DFT results

[ωB97X-D3(BJ)] gaseous CoCl(OH), name: chloro(hydroxo)cobalt: harmonic vibrational frequency of mode 1 of 6 (ascending order) = 112 cm⁻¹, harmonic vibrational frequency of mode 2 of 6 (ascending order) = 167 cm⁻¹, harmonic vibrational frequency of mode 3 of 6 (ascending order) = 393 cm⁻¹, harmonic vibrational frequency of mode 4 of 6 (ascending order) = 477 cm⁻¹, harmonic vibrational frequency of mode 5 of 6 (ascending order) = 756 cm⁻¹, harmonic vibrational frequency of mode 6 of 6 (ascending order) = 3958 cm⁻¹
[RPBE + defect scattering theory] Nb (Im3̄m, #229), substitutional Zn: dilute-limit defect resistivity per at.% = 4.30 μΩ cm per at.%
[r2SCAN] low quartz (SiO₂), pair made of Si-site P and Si-site Mg, charge -1, C1 symmetry, local vibrational mode: the highest of 2, mainly a stretch of O-P (remark: its lab check passed, but had no case like this; may lie within the host's longitudinal optical band): harmonic wavenumber = 1293 cm⁻¹, harmonic LVM frequency with one ¹⁶O located 1.47 Å from the defect P replaced by ¹⁸O = 1259 cm⁻¹
[RPBE//rev-vdW-DF2] cleavage of hydrogen from surface-bound CH₃CHCHC, with CH₂CHCHC and H both staying adsorbed, on C54-TiSi₂(111) terminated by silicon (remark: the surface itself rearranges): Ea from the adsorbed reactant = 1.10 eV
[LAK] YNi₃Ga₂ (P6/mmm, #191), r2SCAN structure: Fermi velocity averaged over the Fermi surface = 5.03 ×10⁵ m/s
[rev-vdW-DF2 on r²SCAN+rVV10 geometries] non-crystalline Ta₂O₅, reaction Ta-O + HF → Ta-F + H-O of one molecule with one Ta-O bond, at one 2.07 Å bond picked as typical, with the attacked Ta bonded to 6 O, and the leaving O to 3 Ta at angles of 106° and 106° to the bond (remark: the same calculation in r2SCAN+rVV10 missed its lab check on reaction energies; a learned potential made the glass; other bonds change too; the search is unsure in glasses with a metal; the attacked bond doesn't fully break): energy of the product minus that of the free molecule plus the empty glass = 0.50 eV
[transition-state theory on optB88-vdW//r²SCAN+rVV10] bare ruthenium(0001), reaction Ru(tmm)(CO)3 → Ru(tmm)(CO)2* + CO* (Ru(tmm)(CO)3 = tricarbonyl(trimethylenemethane)ruthenium) at a full inhibitor layer of methanethiol (bound by MeSH → CH3S* + ½ H2; 6.3 per nm²), 1.57 nm² cell, gas at 10 Pa (remark: not checked against measurements; a spectator ligand has slipped on or left its metal; from a constrained structure, not a true saddle; the inhibitors move aside, over an unknown barrier; the top may be a constrained point on the way into the layer; with estimated vibrations): log10(k_−1/s⁻¹) for the reverse step at 250 °C = 2.1
[LAK] interstitial H in a stack of amorphous Al₂O₃ sandwiched between W(110) electrodes, with an excess of 6.2 O per nm², 1.2 Å from the electrode's outer plane at interface 1, 8.8×10¹³ per cm² (remark: one site in one model; unstable Bader basins): Bader electron transfer from the defect to the electrode = -0.47, hydrogen Bader charge = -0.50 e
[RPBE on r²SCAN+rVV10 geometries] one Ti atom on free-standing pristine monolayer 1H-WSe2, at 6% biaxial tension (remark: the same calculation in r2SCAN+rVV10 missed its lab check): binding energy at the global-minimum site with respect to the free atom, positive if bound = 3.96 eV
[r2SCAN] CaRu₂P₂ (I4/mmm, #139), r2SCAN structure: Fermi velocity averaged over the Fermi surface = 6.71 ×10⁵ m/s
[HISS] W on In's site near the interface of amorphous HfO2 on amorphous In3GaZn2O8, 1.3 Å into the amorphous In3GaZn2O8 from interface 1 (remark: one site in one model; one charge is only metastable; the glass itself may hold the carrier; includes a wider rearrangement of the stack; the same calculation in HSE06 missed its lab check): (+2/+1) charge transition level above the VBM of amorphous In₃GaZn₂O₈ = 3.23 eV
[optB88-vdW//rev-vdW-DF2] atomic I on Ni(111) (remark: the same calculation in rev-vdW-DF2 missed its lab check on binding energies): harmonic free energy of adsorption at 10 Pa and 200 °C = -2.14 eV, harmonic free energy of adsorption at 10 Pa and 300 °C = -1.93 eV, harmonic free energy of adsorption at 10 Pa and 400 °C = -1.73 eV
[RPBE//rev-vdW-DF2] the reaction Ta((CH3)3CN)(N(CH3)2)(NH)* → Ta((CH3)3CN)(N(CH3)2)N* + H* on N-terminated ε-TaN(10-11) (remark: this method puts whole depositions too far uphill): energy change of the surface reaction, each species adsorbed on its own = -0.11 eV
[r2SCAN] La₂O₃ (P3̄m1, #164), A-type structure, in shear on (11-20) along [0001], other stresses relaxed (remark: the indices depend on the axes' setting, which may be turned 180° about c from the usual one): E_strain at shear strain γ = 1.4% = 0.4 meV per atom, E_strain at shear strain γ = 3.5% = 2.5 meV per atom, E_strain at shear strain γ = 7% = 10.0 meV per atom, E_strain at shear strain γ = 10.5% = 21.9 meV per atom, E_strain at shear strain γ = 14% = 37.4 meV per atom, E_strain at shear strain γ = 17.5% = 55.0 meV per atom
[r2SCAN] amorphous InGaZnO₄ generated with a cooling rate of 3 K/ps, Zn atom (bonded to 4 O; 3.44 Å from the defect) at an O vacancy (charge +2; the missing O was bonded to 1 In, 2 Ga and 1 Zn; nearest metals In at 2.2 Å, Zn at 2.4 Å, Ga at 2.5 Å, Ga at 2.8 Å and In at 3.1 Å) (remark: such values missed their lab check; a learned potential made the glass; the sign means little, as η is near 1): ⁶⁷Zn quadrupolar coupling constant C_Q = 31.5 MHz, EFG asymmetry parameter η = 0.90
[ωB97M-V/SMD//B3LYP-D4] aqueous cleavage of the Hf-O bond of Hf(OH)3-OZr(OH)3 (a cluster model of doped or mixed HfO2) by HF2⁻, 3 further explicit waters, etchant at 1 mol/L, a path on which the metal first binds the new group (remark: this method missed its lab check; the change with temperature is unreliable; the metal has fewer neighbors than in many solids, so may react far more easily than its film; the metal may hold too few waters; ωB97M-V's barriers on metals are below measured ones; forms with a further bridge, which can be much lower, were left out): free energy of activation ΔG_act (80 °C, max. rise from reactants or any prior minimum) = 58.0 kJ/mol, log10 of the reaction rate per bond in 1/s from the Eyring equation at 80 °C with 1 M etchant = 4.3
[HSE06 on r²SCAN+rVV10 geometries] freestanding (110)-oriented monoclinic Hf₀.₅Zr₀.₅O₂ (P21/c) thin film with a thickness of 8 cation layers, Hf and Zr in alternate planes, at -1.5% biaxial strain, bare (remark: not checked against measurements; the k-mesh can miss a band edge): ionisation energy I measured to the upper of the slab's two vacuum levels = 6.58 eV, ionisation energy on the lower-vacuum-level side = 6.55 eV, E_vac − E_CBM at the surface with the higher vacuum level = 1.52 eV, electron affinity relative to the lower of the film's two vacuum levels = 1.49 eV, theoretical bandgap energy (counting any surface states) = 5.06 eV
[ωB97X-D3(BJ)] homogeneous gas reaction in which RhCl(PF₃)₂ oxidatively adds CH₃OH to afford RhH(CH₃O)Cl(PF₃)₂: S(TS) − S(separated reactants) at 298 K and 1 bar on the singlet spin surface = -171.4 J/(mol K), ZPE contribution to ΔH‡ relative to the separated reactants on the singlet surface = -6.4 kJ/mol
[RPBE//rev-vdW-DF2] dissociation of adsorbed SiH₂F₂ into SiHF₂* and H* on Si-terminated NiSi₂(111): Ea from the adsorbed reactant = 0.70 eV, transition-state energy referenced to the vapour-phase reactant = 0.79 eV
[optB88-vdW//r²SCAN+rVV10] OH-terminated amorphous HfO₂ (6.7 OH nm⁻²), reaction HfCl4 → HfCl3* + Cl* at a full inhibitor layer of butylphosphonic acid (bound by BuPO3H2 + OH* → PC4H10O3* + H2O; 3.3 per nm²), 1.19 nm² cell (remark: not checked against measurements; a lower path may exist; one patch of a glass that a learned potential made; the top may be a constrained point on the way into the layer): transition-state energy relative to the separated reactants = -0.43 eV, ΔETS, inhibited minus uninhibited surface, each at its best site = 1.57 eV
[rev-vdW-DF2] AlHF₂/W(110) adsorption system: d_min(Al–W), adsorbate Al to surface W = 2.68 angstrom, d_min(F–W), adsorbate F to surface W = 2.24 angstrom, d_min(H–W), adsorbate H to surface W = 1.84 angstrom, maximum Al-F bond length within the adsorbate = 1.78 angstrom, Al–H bond length in the adsorbate = 1.83 angstrom
[PBEsol] Ruddlesden-Popper Sr2HfO4, (001) film at -2% biaxial strain, space group Pbca, the ideal Ruddlesden-Popper cell's axes a ≤ b (remark: the same calculation in PBEsol on the r2SCAN+rVV10 structure missed its lab check): aa component of the electronic dielectric tensor = 4.10, ε∞ along b = 4.10, optical-frequency dielectric constant for E ∥ c = 4.10
[HSE06 on r²SCAN geometries] a-InZnO (In:Zn = 2:1), O atom (bonded to 3 In; 3.46 Å from the defect) at interstitial H (charge -1; as H on metal; nearest metals In at 1.8 Å, In at 1.9 Å, Zn at 2.9 Å, In at 3.0 Å and Zn at 3.4 Å) (remark: such values missed their lab check; a learned potential made the glass; usually not the lowest form at this charge): ¹⁷O quadrupolar coupling constant C_Q = 5.44 MHz
[ωB97M-V//ωB97X-D3(BJ)] CF₃CO₂⁻ + CF₃CO⁺ ion-pair channel of gas-phase (CF₃CO)₂O under electron impact, parent molecule: trifluoroacetic anhydride (remark: not checked against measurements): Eth (thermochemical, 0 K) = 8.03 eV
[PBEsol on r²SCAN geometries] NiAl (Pm3̄m, #221), Co diffusion by exchange with a vacancy, on Al's site, paired with a vacancy of Al (remark: the same calculation in r2SCAN missed its lab check; an upper bound): Q at fixed vacancy concentration = 1.89 eV
[transition-state theory with Eckart tunneling on r²SCAN-D4//ωB97X-D3(BJ) (ωB97X-V for some structures)] the gas-phase reaction MoOF4 + Si(OH)(CH3)(OSiH3)2 → MoO(OSi(CH3)(OSiH3)2)F3 + HF, second reactant: a molecular model of a silanol beside a methyl; surface modeled: a low-k organosilicate (remark: not checked against measurements): log₁₀ of the rate coefficient in cm³ molecule⁻¹ s⁻¹ at 100 °C in the high-pressure limit = -15.7, log₁₀ of the rate coefficient in cm³ molecule⁻¹ s⁻¹ at 200 °C in the high-pressure limit = -15.8, log₁₀ of the rate coefficient in cm³ molecule⁻¹ s⁻¹ at 300 °C in the high-pressure limit = -15.8, log₁₀ of the rate coefficient in cm³ molecule⁻¹ s⁻¹ at 400 °C in the high-pressure limit = -15.8
[rev-vdW-DF2] the sublimation Zn2(C7H14NS2)4(s) → Zn2(C7H14NS2)4(g) (C7H14NS2 has SMILES CCCCCCNC(=S)[S-]), molecular crystal, space group P-1, 1 formula unit per primitive cell (remark: this method missed its lab check on differences between like compounds; this functional's sublimation energies depend on the pseudopotentials): static-lattice sublimation energy = 366.6 kJ/mol, sublimation enthalpy at 298 K from the static energy with a −2RT correction = 361.6 kJ/mol, E_coh (relative to isolated molecules at the in-crystal geometry) = 378.7 kJ/mol, intramolecular energy change on going from the crystal conformation to the relaxed gas-phase conformation = -12.1 kJ/mol
[optB88-vdW//rev-vdW-DF2] SiH₃Cl adsorbed on the Si-terminated HfSi(210) surface (b < c < a) (remark: the same calculation in rev-vdW-DF2 missed its lab check on binding energies): harmonic free energy of adsorption at 10 Pa and 200 °C = -0.24 eV, harmonic free energy of adsorption at 10 Pa and 300 °C = 0.01 eV, harmonic free energy of adsorption at 10 Pa and 400 °C = 0.27 eV
[CCSD(T)//PBE0-D3(BJ)] gas-phase reaction PdCl2(cod) → PdCl(cod) + Cl, cod: 1,5-cyclooctadiene (remark: not checked against measurements): ΔH_diss(298 K) of the bond = 286.4 kJ/mol
[DLPNO-CCSD(T)/CBS//B3LYP-D4 plus ωB97M-V/SMD solvation] the aqueous cleavage of the Si-N bond of Si(OH)3-NHSiH3 (a cluster model of silicon nitride) by water, 3 further explicit waters, in pure water, associative path (remark: this method missed its lab check; ωB97M-V's Si-N barriers are far below those from measured etch rates): free energy of activation ΔG_act (25 °C, max. rise from reactants or any prior minimum) = 98.4 kJ/mol, log10 of the pseudo-first-order Eyring rate constant per bond in s⁻¹ at 25 °C in pure water = -4.4
[r²SCAN+rVV10] hydrogenated amorphous silicon carbonitride (SiCN:H) with 21% H (modelled as Si46N32C26H28), one CH4 molecule, at one cell's lowest site, centred 1.74 Å from the nearest atom of the undisturbed glass, closest contact H to H 2.13 Å, at rest (remark: the glass is a bond-switching model; bonds of the glass change; for the intact gas, which may also react with the glass; counted from a lower form of the glass): rigid-host harmonic frequency ω of guest mode 7 (in descending order of frequency) = 1320 cm⁻¹, rigid-host harmonic frequency ω of guest mode 8 (in descending order of frequency) = 1300 cm⁻¹, rigid-host harmonic frequency ω of guest mode 9 (in descending order of frequency) = 1290 cm⁻¹, rigid-host harmonic frequency ω of guest mode 10 (in descending order of frequency) = 260 cm⁻¹, rigid-host harmonic frequency ω of guest mode 11 (in descending order of frequency) = 230 cm⁻¹, rigid-host harmonic frequency ω of guest mode 12 (in descending order of frequency) = 170 cm⁻¹
[r²SCAN+rVV10] Mo(NtBu)2(NMe2)2 adsorbed on Mo(110), with half a layer of O in threefold hollows (2×1), coverage 0.55 per nm², intact: net Bader charge of the adsorbate = 0.28 e, ΔΦ_ads = -1.28 eV